Relaxed structures from a DFT study of interstitial O near the interface of amorphous HfO2 on amorphous Al2O3

They can include metastable forms and reference structures, such as a clean host or a free molecule. Learned potentials proposed many of the starting structures, and made any amorphous part.

A periodic cell (Al52Hf40O159, charge +1, net moment 1 μB), relaxed in r2SCAN:
251
Lattice="11 0 0 0 11 0 0 0 23.3476" pbc="T T T"
Al 7.794 5.732 0.006
Al 3.321 7.191 0.022
O 0.758 4.528 0.134
Hf 0.048 6.56 0.271
Hf 4.693 2.313 0.439
Hf 1.196 9.501 0.352
O 9.642 3.112 0.536
O 3.787 5.486 0.51
O 2.425 0.145 0.573
O 7.111 7.252 0.637
Hf 8.155 1.862 0.826
Hf 4.496 10.029 1.001
Hf 8.043 8.953 1.095
O 1.755 7.612 1.153
O 10.035 8.231 1.155
O 4.416 7.87 1.333
O 8.604 10.993 1.44
O 0.98 1.935 1.597
O 7.473 4.958 1.588
O 6.309 9.857 1.804
O 5.063 3.764 1.945
Hf 5.354 5.838 1.87
O 4.398 1.158 1.991
O 10.184 5.628 1.999
Hf 0.08 3.745 2.149
O 0.871 9.863 2.352
O 7.034 1.764 2.597
Hf 2.32 0.746 2.738
O 3.429 9.96 2.696
O 1.647 4.402 3.04
Hf 2.876 8.018 3.087
Hf 10.635 8.361 3.16
O 8.425 9.049 3.172
Hf 8.435 5.255 3.331
O 3.886 6.293 3.31
Hf 7.364 10.904 3.394
O 9.548 3.473 3.533
O 6.597 6.459 3.492
Hf 5.28 2.638 3.662
O 1.151 7.196 3.68
O 3.469 1.838 4.122
O 9.404 6.96 4.176
O 7.088 3.964 4.342
O 1.23 0.883 4.426
O 8.96 0.568 4.479
O 4.505 4.24 4.598
Hf 2.595 5.161 4.604
Hf 7.445 7.928 4.738
O 6.338 9.746 4.728
O 3.183 8.499 4.984
O 10.754 9.166 4.987
O 6.45 1.541 5.127
Hf 8.386 2.514 5.062
Hf 10.757 0.117 5.486
O 1.895 3.517 5.566
Hf 5.704 5.548 5.657
O 7.733 6.049 5.766
O 5.737 7.578 5.859
O 1.307 6.054 6.035
Hf 4.619 9.276 6.025
O 4.167 0.26 6.065
Hf 2.62 1.631 6.087
O 10.035 5.078 6.127
Hf 10.504 7.175 6.087
O 10.276 2.09 6.193
O 8.566 8.604 6.223
O 3.796 5.854 6.468
O 1.41 0.019 6.816
O 8.08 3.17 6.919
O 4.337 2.811 6.988
Hf 0.62 4.121 7.01
Hf 5.638 1.229 7.182
O 0.895 8.205 7.312
O 9.893 10.625 7.415
O 7.715 0.815 7.495
O 6.261 5.007 7.537
Hf 8.408 5.107 7.497
Hf 2.533 6.951 7.645
Hf 7.914 9.828 7.589
O 5.868 10.104 7.683
O 1.599 2.424 7.827
O 3.686 8.688 7.844
O 9.576 6.919 7.862
Hf 9.406 1.796 8.09
O 10.054 3.802 8.425
O 1.486 5.329 8.395
Hf 0.642 9.936 8.353
O 3.86 0.773 8.646
Hf 4.861 4.022 8.624
O 5.986 2.348 8.925
O 4.107 5.894 9.303
O 10.99 0.821 9.368
O 8.388 9.24 9.38
Hf 4.281 9.918 9.418
Hf 2.217 1.649 9.599
O 8.365 5.474 9.553
O 3.164 3.513 9.687
O 2.119 10.333 9.745
O 2.196 7.306 9.921
Hf 9.422 7.327 9.868
O 10.977 8.691 9.915
O 8.842 2.176 10.003
O 5.797 8.442 10.021
Hf 2.165 5.236 10.288
O 5.863 10.937 10.412
Hf 9.569 4.046 10.526
O 0.758 3.798 10.562
O 5.61 3.977 10.797
Hf 5.622 1.886 10.88
Hf 4.546 7.119 10.865
O 10.518 6.051 11.016
Hf 7.248 9.6 11.072
O 3.734 1.49 11.231
O 3.633 8.937 11.228
Hf 10.201 0.83 11.284
Hf 1.519 8.874 11.328
O 8.369 7.858 11.501
O 1.295 1.448 11.58
O 8.26 0.259 11.782
O 3.202 5.952 12.009
O 6.133 6.476 12.046
O 10.161 2.672 12.131
O 8.241 4.424 12.07
Al 6.504 4.731 12.073
O 10.994 10.116 12.109
Al 0.868 3.168 12.221
Al 2.758 1.209 12.714
O 6.492 2.071 12.711
Al 10.735 6.27 12.773
O 1.109 7.447 12.836
Al 7.479 7.316 12.974
O 6.831 9.083 13.01
O 0.626 4.765 13.106
O 2.144 10.464 13.234
Al 8.139 1.314 13.338
O 2.253 2.915 13.352
O 4.277 0.641 13.63
O 9.058 6.329 13.584
Al 2.719 6.622 13.61
O 9.821 0.703 13.73
O 6.565 4.55 13.876
Al 0.352 10.662 13.871
Al 8.36 4.519 13.98
O 3.549 8.191 14.007
Al 5.651 1.532 14.202
O 8.639 2.791 14.325
Al 3.598 10.026 14.26
O 7.036 0.459 14.55
O 4.37 5.829 14.507
Al 1.527 4.096 14.655
O 6.748 7.296 14.748
Al 6.836 9.695 14.675
O 0.892 1.204 14.876
Al 10.242 2.107 14.91
Al 4.891 7.499 15.014
Al 5.371 4.559 15.149
O 1.944 5.845 15.06
O 10.836 9.636 15.224
O 5.18 9.497 15.322
O 10.85 3.798 15.355
O 5.272 2.735 15.472
O 8.222 9.186 15.657
O 8.419 5.171 15.811
O 3.137 10.877 15.783
Al 8.209 7.296 15.875
Al 2.212 1.374 16.021
O 2.425 3.213 15.978
O 9.979 7.049 16.206
O 9.75 1.233 16.375
Al 10.255 5.169 16.422
Al 9.343 10.432 16.359
Al 0.047 8.429 16.489
O 4.282 7.305 16.68
Al 2.317 6.266 16.783
O 5.843 4.813 16.916
Al 4.36 10.316 17.008
O 1.613 7.902 17.142
Al 5.579 2.378 17.255
O 0.757 5.473 17.335
Al 7.632 4.696 17.354
O 5.399 0.684 17.488
O 7.331 2.853 17.544
O 7.343 7.152 17.461
Al 8.681 1.717 17.646
O 10.325 9.639 17.637
O 8.096 0.065 17.669
O 2.494 1.579 17.759
Al 2.507 3.422 17.761
Al 5.602 7.618 17.798
O 3.19 5.165 17.904
O 9.607 4.373 17.955
O 5.497 9.323 18.025
O 2.912 10.064 18.161
O 4.37 3.137 18.48
Al 4.893 4.989 18.468
Al 6.806 10.363 18.619
Al 2.1 8.635 18.671
O 1.167 3.497 18.965
Al 0.2 5.063 19.006
O 7.637 5.205 19.083
Al 2.542 0.485 19.169
O 5.305 6.594 19.162
Al 8.025 7.062 19.244
Al 10.635 10.313 19.239
O 9.432 2.077 19.25
O 7.65 8.945 19.427
O 0.758 0.65 19.473
O 9.743 6.907 19.499
Al 8.804 3.937 19.596
O 0.693 8.991 19.696
O 3.069 7.923 19.92
Al 0.326 2.337 20.037
O 1.134 6.26 19.954
O 6.721 0.469 20.09
O 5.369 4.471 20.255
O 2.636 1.956 20.432
Al 3.996 3.262 20.37
O 3.747 10.682 20.442
O 9.441 10.768 20.429
O 10.299 4.2 20.525
Al 0.015 7.554 20.48
Al 8.286 1.272 20.552
O 7.797 3.023 20.737
Al 2.712 6.321 20.773
Al 5.767 6.134 20.963
O 7.268 7.078 20.954
O 2.991 4.538 21.106
Al 7.254 8.815 21.142
Al 3.985 8.868 21.131
Al 5.284 0.34 21.239
O 5.062 2.263 21.362
O 5.643 9.439 21.436
O 2.721 1.206 21.619
Al 6.394 3.504 21.612
O 4.35 6.994 21.701
O 0.34 2.398 21.86
O 0.057 8.085 22.179
Al 9.527 10.647 22.19
O 8.498 1.065 22.312
O 6.471 5.121 22.346
Al 10.377 3.887 22.393
O 1.962 6.371 22.412
O 8.343 9.348 22.44
O 9.449 5.545 22.697
O 3.125 8.992 22.748
Al 2.514 4.611 22.902
O 0.097 10.948 22.869
O 5.164 0.407 23.014
Al 1.349 1.511 23.16
O 6.618 2.739 23.253
O 2.824 2.877 23.276

A periodic cell (Al52Hf40O159, charge +2), relaxed in r2SCAN:
251
Lattice="11 0 0 0 11 0 0 0 23.3476" pbc="T T T"
Al 7.811 5.673 0.017
Al 3.294 7.05 0.147
O 0.783 4.451 0.178
Hf 0.058 6.483 0.284
Hf 1.171 9.43 0.354
Hf 4.721 2.262 0.514
O 2.432 0.068 0.558
O 9.687 3.023 0.557
O 3.791 5.355 0.554
O 7.144 7.204 0.633
Hf 8.147 1.829 0.838
O 10.035 8.18 1.143
Hf 8.054 8.903 1.081
Hf 4.5 9.952 1.087
O 1.741 7.524 1.212
O 4.431 7.741 1.427
O 8.576 10.954 1.436
O 7.47 4.91 1.606
O 1.016 1.891 1.692
O 6.31 9.754 1.841
Hf 5.365 5.763 1.923
O 4.391 1.044 2.021
O 5.059 3.681 2.002
O 10.178 5.571 2.006
Hf 0.076 3.707 2.187
O 0.855 9.827 2.341
O 7.009 1.709 2.605
Hf 2.323 0.662 2.784
O 3.419 9.861 2.766
O 1.65 4.392 3.049
Hf 2.856 7.927 3.174
Hf 10.608 8.354 3.161
O 8.435 9.015 3.171
Hf 8.439 5.223 3.361
O 3.882 6.214 3.378
Hf 7.366 10.853 3.398
O 6.593 6.41 3.507
O 9.542 3.436 3.557
Hf 5.285 2.566 3.721
O 1.097 7.182 3.738
O 3.448 1.799 4.124
O 9.398 6.936 4.168
O 1.226 0.809 4.443
O 7.079 3.921 4.357
O 8.95 0.527 4.487
O 4.523 4.184 4.624
Hf 2.61 5.042 4.63
Hf 7.456 7.896 4.748
O 6.327 9.696 4.723
O 10.735 9.142 4.997
Hf 8.384 2.474 5.081
O 3.178 8.355 5.083
O 6.454 1.494 5.161
Hf 10.734 0.086 5.507
O 1.834 3.436 5.549
Hf 5.754 5.501 5.644
O 7.766 5.995 5.731
O 5.726 7.51 5.859
Hf 4.629 9.238 6.044
O 4.151 0.2 6.052
Hf 2.602 1.571 6.088
O 10.089 5.078 6.12
O 1.399 6.022 6.051
Hf 10.574 7.152 6.074
O 10.267 2.052 6.2
O 8.542 8.585 6.234
O 3.87 5.581 6.689
O 1.399 10.989 6.828
O 4.269 2.745 6.878
O 8.106 3.165 6.916
Hf 0.635 4.098 7.035
Hf 5.605 1.207 7.221
O 0.921 8.189 7.314
O 9.882 10.611 7.423
O 6.321 4.991 7.537
Hf 8.446 5.101 7.501
O 7.687 0.822 7.565
Hf 7.911 9.827 7.595
Hf 2.561 6.936 7.676
O 5.865 10.078 7.67
O 1.612 2.405 7.835
O 9.611 6.915 7.847
O 3.718 8.658 7.876
Hf 9.396 1.794 8.106
O 10.059 3.805 8.423
Hf 4.682 4.131 8.373
O 1.513 5.298 8.405
Hf 0.639 9.924 8.363
O 3.876 0.765 8.63
O 5.882 2.496 8.833
O 4.054 5.967 9.308
O 10.984 0.821 9.363
O 8.385 9.238 9.376
Hf 4.316 9.913 9.436
Hf 2.229 1.646 9.604
O 8.376 5.494 9.552
O 3.192 3.523 9.694
O 2.13 10.339 9.743
O 2.038 7.312 9.862
Hf 9.409 7.338 9.863
O 10.957 8.717 9.926
O 8.836 2.206 10.011
O 5.833 8.47 10.032
Hf 2.153 5.255 10.316
O 5.897 0.008 10.371
O 0.755 3.809 10.546
Hf 9.574 4.071 10.537
Hf 5.573 2.018 10.787
O 5.58 4.062 10.875
Hf 4.667 7.081 10.886
O 10.521 6.075 11.012
Hf 7.264 9.66 11.076
O 3.736 1.456 11.216
O 3.637 8.853 11.168
Hf 10.207 0.855 11.281
Hf 1.52 8.897 11.321
O 8.408 7.917 11.519
O 1.293 1.468 11.566
O 8.286 0.284 11.779
O 3.206 6.043 11.977
O 10.171 2.697 12.137
O 8.285 4.467 12.095
Al 6.546 4.743 12.115
O 6.21 6.502 12.077
O 0.002 10.139 12.094
Al 0.873 3.193 12.207
O 6.49 2.096 12.64
Al 2.746 1.246 12.69
Al 10.738 6.324 12.764
O 1.113 7.498 12.824
Al 7.526 7.375 12.992
O 6.819 9.125 13.002
O 0.653 4.824 13.067
O 2.167 10.467 13.193
Al 8.147 1.359 13.317
O 2.292 2.988 13.277
O 9.086 6.386 13.606
Al 2.732 6.708 13.587
O 4.202 0.743 13.717
O 9.818 0.716 13.724
Al 0.362 10.683 13.84
O 6.603 4.584 13.907
Al 8.396 4.563 14.007
O 3.582 8.251 13.981
Al 5.653 1.601 14.139
O 8.662 2.828 14.313
Al 3.594 10.059 14.272
O 7.023 0.518 14.516
O 4.381 5.888 14.457
Al 1.559 4.213 14.594
O 0.935 1.275 14.729
Al 6.853 9.755 14.662
O 6.771 7.331 14.752
Al 10.266 2.149 14.88
O 1.952 5.971 15.041
Al 4.923 7.548 14.981
Al 5.356 4.609 15.126
O 10.894 9.682 15.229
O 10.901 3.851 15.336
O 5.197 9.556 15.314
O 5.256 2.785 15.415
O 8.268 9.209 15.583
Al 2.313 1.486 15.776
O 2.556 3.357 15.822
O 8.483 5.215 15.825
O 3.082 10.836 15.825
Al 8.255 7.337 15.863
O 10.027 7.11 16.229
O 9.764 1.253 16.329
Al 9.379 10.455 16.304
Al 10.313 5.225 16.427
Al 0.099 8.49 16.519
O 4.276 7.363 16.645
Al 2.404 6.398 16.766
O 5.848 4.922 16.867
Al 4.378 10.347 17.004
Al 5.571 2.401 17.167
O 1.684 8.035 17.211
Al 7.613 4.735 17.315
O 0.837 5.566 17.307
O 7.3 2.905 17.357
O 8.035 0.04 17.536
O 5.383 0.721 17.467
O 2.364 1.713 17.481
Al 8.579 1.703 17.519
O 7.369 7.174 17.452
Al 2.555 3.535 17.624
O 10.333 9.7 17.633
Al 5.617 7.62 17.773
O 3.238 5.246 17.867
O 9.736 4.442 17.993
O 5.489 9.33 18.008
O 4.393 3.172 18.355
Al 4.915 4.99 18.439
O 3.022 10.221 18.415
Al 6.813 10.37 18.585
Al 2.139 8.74 18.774
Al 2.311 0.746 18.865
O 1.297 3.602 18.911
Al 0.245 5.074 18.953
O 9.151 2.077 19.113
O 7.681 5.165 19.059
O 5.34 6.59 19.145
Al 8.024 7.06 19.233
Al 10.6 10.386 19.235
O 0.637 0.807 19.39
O 7.652 8.973 19.4
O 9.723 6.958 19.547
Al 8.877 3.864 19.57
O 0.674 9.059 19.719
O 1.085 6.241 20.006
O 3.048 7.84 19.96
O 6.729 0.485 20.08
O 2.715 1.947 20.107
Al 0.798 2.47 20.201
O 5.354 4.424 20.229
Al 3.985 3.176 20.312
O 9.432 10.801 20.447
Al 8.302 1.319 20.522
O 10.423 4.008 20.538
Al 0.015 7.588 20.49
O 7.873 3.083 20.846
Al 2.667 6.214 20.793
Al 5.791 6.076 20.932
O 7.227 7.105 20.928
O 2.969 4.441 21.119
Al 7.202 8.842 21.086
O 2.871 10.21 21.097
O 5.521 9.497 21.246
Al 5.442 0.39 21.349
Al 3.996 8.602 21.257
O 3.492 0.323 21.359
O 5.077 2.239 21.396
Al 6.404 3.492 21.631
O 4.371 6.878 21.731
O 0.531 2.335 21.963
O 0.123 8.054 22.209
Al 9.49 10.654 22.203
O 8.452 1.063 22.313
O 6.487 5.11 22.332
Al 10.409 3.794 22.413
O 8.264 9.361 22.418
O 1.981 6.282 22.456
O 9.472 5.462 22.697
Al 2.531 4.482 22.921
O 3.22 8.841 22.915
O 0.054 10.902 22.938
O 5.305 0.336 23.11
O 2.867 2.723 23.245
Al 1.382 1.474 23.314
O 6.612 2.737 23.287

A periodic cell (Al52Hf40O159, charge +2), relaxed in r2SCAN:
251
Lattice="11 0 0 0 11 0 0 0 23.3476" pbc="T T T"
O 0.779 4.467 0.146
Al 7.828 5.705 0.054
Al 3.309 7.094 0.069
Hf 0.073 6.509 0.301
Hf 1.191 9.458 0.355
O 2.421 0.112 0.526
Hf 4.671 2.28 0.477
O 3.792 5.375 0.492
O 9.655 3.063 0.551
O 7.165 7.237 0.646
Hf 8.117 1.872 0.862
Hf 4.513 9.974 1.045
Hf 8.067 8.933 1.1
O 1.768 7.552 1.163
O 10.057 8.206 1.158
O 4.434 7.773 1.359
O 8.582 10.989 1.418
O 0.99 1.91 1.642
O 7.468 4.918 1.618
O 6.312 9.781 1.849
Hf 5.34 5.781 1.901
O 4.361 1.1 2.012
O 5.03 3.71 1.984
O 10.188 5.591 2.01
Hf 0.073 3.72 2.189
O 0.874 9.84 2.344
O 6.998 1.73 2.618
O 3.419 9.899 2.704
Hf 2.311 0.696 2.756
O 1.64 4.388 3.059
Hf 2.869 7.961 3.115
Hf 10.624 8.358 3.175
O 8.44 9.042 3.179
O 3.873 6.236 3.333
Hf 8.422 5.231 3.37
Hf 7.354 10.874 3.409
O 6.582 6.435 3.496
O 9.532 3.445 3.552
Hf 5.259 2.599 3.703
O 1.129 7.181 3.689
O 3.443 1.81 4.134
O 9.394 6.945 4.174
O 1.213 0.859 4.428
O 7.072 3.94 4.357
O 8.944 0.554 4.486
O 4.495 4.203 4.632
Hf 2.586 5.119 4.638
Hf 7.434 7.908 4.74
O 6.336 9.729 4.746
O 3.172 8.453 5.006
O 10.743 9.161 4.995
Hf 8.365 2.494 5.086
O 6.437 1.519 5.154
Hf 10.735 0.111 5.492
O 1.864 3.484 5.574
Hf 5.689 5.53 5.673
O 7.722 6.024 5.757
O 5.727 7.559 5.863
O 1.291 6.035 6.041
Hf 4.606 9.257 6.039
O 4.157 0.238 6.059
Hf 2.606 1.607 6.098
O 10.016 5.061 6.126
Hf 10.487 7.158 6.089
O 10.252 2.08 6.21
O 8.556 8.579 6.225
O 3.784 5.822 6.495
O 1.395 0.01 6.817
O 8.054 3.16 6.936
O 4.312 2.798 6.997
Hf 0.597 4.105 7.021
Hf 5.615 1.215 7.202
O 0.872 8.197 7.308
O 9.87 10.614 7.409
O 7.69 0.807 7.522
Hf 8.391 5.096 7.507
O 6.248 5.005 7.553
Hf 2.505 6.946 7.649
Hf 7.897 9.817 7.58
O 5.852 10.085 7.685
O 1.583 2.412 7.833
O 9.562 6.9 7.865
O 3.676 8.672 7.854
Hf 9.378 1.794 8.107
Hf 0.616 9.93 8.342
O 10.027 3.804 8.433
O 1.49 5.301 8.393
O 3.852 0.753 8.619
Hf 4.825 4.024 8.621
O 5.96 2.363 8.931
O 4.09 5.897 9.326
O 10.958 0.817 9.358
O 8.364 9.24 9.373
Hf 4.284 9.906 9.417
Hf 2.228 1.636 9.578
O 8.338 5.475 9.565
O 3.138 3.512 9.708
O 2.104 10.332 9.73
O 2.117 7.301 9.883
Hf 9.389 7.339 9.862
O 10.935 8.716 9.91
O 8.817 2.193 10.023
O 5.801 8.445 10.032
Hf 2.143 5.253 10.295
O 5.872 10.948 10.393
Hf 9.543 4.065 10.539
O 0.702 3.846 10.561
O 5.603 3.986 10.825
Hf 5.647 1.897 10.885
Hf 4.574 7.106 10.875
O 10.475 6.09 11.026
Hf 7.247 9.619 11.077
O 3.758 1.463 11.198
O 3.617 8.909 11.198
Hf 10.204 0.834 11.27
Hf 1.505 8.878 11.28
O 1.3 1.474 11.54
O 8.354 7.878 11.509
O 8.276 0.26 11.797
O 3.175 6.021 12.016
O 8.245 4.459 12.115
Al 6.497 4.73 12.108
O 6.133 6.479 12.077
O 0.015 10.147 12.107
O 10.156 2.659 12.159
Al 0.852 3.184 12.194
Al 2.762 1.249 12.666
O 6.527 2.083 12.718
Al 10.698 6.335 12.769
O 1.08 7.507 12.825
Al 7.47 7.348 12.983
O 6.804 9.106 13.016
O 0.598 4.823 13.072
O 2.174 10.509 13.236
O 2.281 2.995 13.257
Al 8.163 1.313 13.357
O 4.268 0.724 13.645
O 9.04 6.404 13.628
Al 2.68 6.744 13.587
O 9.811 0.671 13.796
O 6.544 4.546 13.913
Al 0.387 10.684 13.857
Al 8.344 4.526 14.005
O 3.563 8.263 14.018
Al 5.681 1.562 14.207
O 8.658 2.802 14.348
Al 3.612 10.098 14.28
Al 1.534 4.248 14.546
O 4.352 5.864 14.526
O 7.043 0.467 14.565
O 0.946 1.294 14.75
Al 6.856 9.699 14.689
O 6.745 7.34 14.767
Al 10.275 2.13 14.893
O 1.906 6.011 15.049
Al 4.897 7.524 15.001
Al 5.316 4.559 15.167
O 10.931 9.659 15.245
O 10.895 3.829 15.341
O 5.189 9.538 15.359
O 5.274 2.723 15.502
O 8.284 9.19 15.626
O 3.186 0.002 15.816
Al 2.343 1.606 15.763
O 2.531 3.453 15.785
O 8.457 5.2 15.806
Al 8.264 7.292 15.843
O 10.05 7.038 16.253
Al 9.411 10.446 16.319
O 9.835 1.255 16.386
Al 10.301 5.175 16.42
Al 0.106 8.437 16.508
O 4.246 7.335 16.676
Al 2.49 6.38 16.759
O 5.852 4.87 16.894
Al 4.406 10.349 17.015
Al 5.633 2.362 17.272
Al 7.622 4.739 17.323
O 0.894 5.33 17.312
O 1.648 7.927 17.252
O 7.369 7.157 17.446
O 5.503 0.652 17.512
O 2.253 1.897 17.479
O 7.384 2.887 17.486
Al 8.706 1.728 17.608
Al 2.074 3.756 17.551
O 10.331 9.62 17.632
O 8.147 0.071 17.657
Al 5.603 7.585 17.802
O 3.233 5.161 17.895
O 9.641 4.459 17.983
O 5.48 9.297 18.06
O 2.911 10.228 18.255
O 4.568 3.089 18.514
Al 4.917 4.911 18.479
Al 6.814 10.382 18.581
Al 2.186 0.741 18.705
Al 2.12 8.743 18.761
O 1.079 3.549 19.04
Al 0.116 5.142 19.057
O 7.614 5.215 19.065
O 9.361 2.136 19.243
O 5.286 6.551 19.156
Al 8.072 7.07 19.21
Al 10.54 10.32 19.232
O 0.561 0.767 19.302
O 7.731 8.968 19.392
O 9.807 6.848 19.499
Al 8.736 3.943 19.604
O 0.668 9.064 19.741
O 1.165 6.286 19.943
Al 0.148 2.419 20.03
O 3.079 7.976 19.984
O 6.75 0.455 20.093
O 2.899 1.656 20.081
Al 4.037 3.159 20.307
O 5.367 4.451 20.327
Al 0.06 7.575 20.504
O 9.435 10.827 20.476
Al 8.269 1.302 20.562
O 10.227 4.162 20.576
O 7.739 3.027 20.748
Al 2.744 6.258 20.757
O 3.864 10.717 20.806
Al 5.818 6.106 20.949
O 7.297 7.086 20.894
O 2.975 4.436 21.046
O 2.804 0.63 21.098
Al 7.316 8.815 21.105
Al 4.056 8.732 21.261
Al 5.481 0.351 21.379
O 5.05 2.216 21.437
O 5.689 9.418 21.406
Al 6.362 3.518 21.662
O 4.383 6.932 21.709
O 0.383 2.347 21.838
O 0.112 8.057 22.206
Al 9.498 10.694 22.243
O 8.436 1.09 22.329
Al 10.382 3.851 22.43
O 6.533 5.144 22.351
O 1.99 6.293 22.398
O 8.361 9.346 22.435
O 9.475 5.518 22.728
O 3.169 8.917 22.821
Al 2.52 4.504 22.85
O 0.081 10.942 22.914
O 5.301 0.377 23.127
Al 1.318 1.494 23.236
O 2.809 2.733 23.165
O 6.588 2.772 23.301
